First-principles data

## H$_{2}$La$_{2}$STe [#164]
hybrid DFT (HSE06) results
electron band mass: 0.30 m_0

## Mg6MnO8 [Fm-3m], -0.5% uniaxial strain along [001]
hybrid DFT (HSE06) results
maximum local spin moment: 2.977 μB

## cubic Laves phase Co$_{2}$Y
vdW-DF2 results
total magnetic moment per atom: 0.63 μB/atom
expt.: Co2Y (amorphous): saturation moment per atom = 1.07 μB (per Co atom, extrapolated to 0 K)

## ordered Mg$_{0.25}$Zn$_{0.75}$Se [#215]
PET-MAD-S 1.6+D3(BJ) (machine-learned potential) results
atomic volume: 23.2 A^3/atom